Simulation summary

| Compound | Symmetry | Functional | Result |
|---|---|---|---|
| Pd₄PtZn₃ | No. 47 | r2SCAN | PDOS(E_F) of palladium 4d orbitals per eV per atom of Pd 0.22; PDOS(E_F) of platinum 5d orbitals per eV per atom of Pt 0.50; PDOS(E_F) of zinc 3d orbitals per eV per atom of Zn 0.008 |
| Sr3FeRhO7 | I4mm | r2SCAN+U | density of states at the Fermi level 0.21 per eV per atom |
| SrZn₂Bi₂ | No. 164 | r2SCAN+rVV10 | heat of formation -0.40 eV/atom |
| RbMgZrSe₃ | No. 11 | HSE06 | calculated E_gap 0.00 eV |
| FeRhGe | P4/nmm | r2SCAN | average Fe Bader charge 0.34 e; average Rh Bader charge -0.38 e; average Ge Bader charge 0.05 e |
| ordered W₀.₂₅Mo₀.₇₅ | No. 65 | r2SCAN | plasma energy 8.03 eV; v_F,rms 8.82 ×10⁵ m/s; figure of merit ρ_0λ 7.08 ×10⁻¹⁶ Ω m²; smallest principal plasma frequency 7.86 eV; maximum plasma frequency 8.17 eV; resistivity–mean free path product along the best axis 6.69 ×10⁻¹⁶ Ω m² |
| Zr₅P₂S₄ | No. 166 | r2SCAN+rVV10 | plasma energy 2.14 eV; v_F,rms 3.51 ×10⁵ m/s; figure of merit ρ_0λ 48.7 ×10⁻¹⁶ Ω m²; smallest principal plasma frequency 0.76 eV; maximum plasma frequency 2.56 eV; resistivity–mean free path product along the best axis 35.8 ×10⁻¹⁶ Ω m² |
| TlTcH₂Br₈ | No. 12 | r2SCAN+rVV10 | calculated minimum direct band gap 0.71 eV; calculated E_gap with SO coupling 0.62 eV |
| C₁₃H₁₄Cl₂CoN₂ | No. 44 | r2SCAN+rVV10 | elastic stiffness constant C11 23.3 GPa; elastic stiffness constant C12 6.4 GPa; elastic stiffness constant C13 6.7 GPa; elastic stiffness constant C22 43.7 GPa; elastic stiffness constant C23 18.2 GPa; elastic stiffness constant C33 26.3 GPa |
| C₁₂H₃₀I₄N₂ | No. 12 | r2SCAN+rVV10 shifted to the HSE06 gap | refractive index n (λ → ∞) 1.94; clamped-ion dielectric permittivity ε(∞) 3.77; refractive index n (λ = 589 nm) 2.23; zero-frequency electronic birefringence Δn(0) 0.719; birefringence at 589 nm 1.333; direct absorption edge (α = 1 μm⁻¹) 2.81 eV |
| C₁₇H₁₆N₂O₄ | No. 2 | r2SCAN+rVV10 | average C Bader charge 0.34 e; average H Bader charge 0.10 e; average O Bader charge -1.18 e; average N Bader charge -1.34 e |
| LaY3Al4 | P4/mmm | r2SCAN | heat of formation -0.41 eV/atom |
| KAg₂CuCl₆ | No. 1 | r2SCAN+rVV10 | heat of formation -0.99 eV/atom |
| ScRuSn₂ | No. 139 | r2SCAN | average Sc Bader charge 1.53 e; average Ru Bader charge -1.05 e; average Sn Bader charge -0.24 e |
| KSc₅S₈ | No. 12 | r2SCAN | d_NN(Sc–S) 2.51 Å; d_NN(K–S) 3.43 Å |
| LaNiAuSn₂ | No. 129 | r2SCAN | wavelength of the dip in R(λ) 430 nm; reflectivity at the dip 43 % |
| Hf₃Ga | No. 221 | r2SCAN | average Hf Bader charge 0.46 e; average Ga Bader charge -1.38 e |
| BaLaPd4In2 | P-6m2 | r2SCAN | number of 5p electrons per barium atom in filled states 6.0; mean energy of the filled barium 5p states measured from the Fermi level -13.77 eV; number of 5d electrons per lanthanum atom in filled states 2.0; mean energy of the filled lanthanum 5d states measured from the Fermi level -2.54 eV; number of 4f electrons per lanthanum atom in filled states 0.2; mean energy of the filled lanthanum 4f states measured from the Fermi level -2.46 eV |
| BaCr2S4 | Pmmn | r2SCAN | largest magnetic moment from the spin density integrated over an atomic sphere 2.79 μ_B; avg. spin splitting (VBM − 1 eV to VBM) 0.005 eV; mean spin-splitting energy over the first 1 eV of the unoccupied bands 0.006 eV; relative energy of the lowest-lying non-altermagnetic spin structure (lowest altermagnet taken as zero) 0.2 meV per magnetic atom |
| KSrMnCl₆ | No. 15 | r2SCAN+U+rVV10 shifted to the HSE06 gap | refractive index n at 38° from [100] (λ = 589 nm) 1.65; refractive index n for 589 nm light polarised at 41° to the c axis 1.86; n_b(589 nm) 1.89 |
| Sr8Rh3Ag2 | Cmmm | r2SCAN | volume 32.5 Å³/atom |
| Sr₃YPd₈ | No. 160 | r2SCAN | reflectance at a wavelength of 450 nm 49 %; reflectance at a wavelength of 550 nm 55 %; reflectance at a wavelength of 633 nm 60 %; reflectance at a wavelength of 650 nm 60 % |
| Mg5Au2In4 | Pbam | r2SCAN | bulk resistivity times mean free path along the axis where the product is largest 16.4 ×10⁻¹⁶ Ω m² |
| Ta₂MnFeIr₂Zn₂ | No. 115 | r2SCAN | wavelength of the dip in R(λ) 510 nm; reflectivity at the dip 47 % |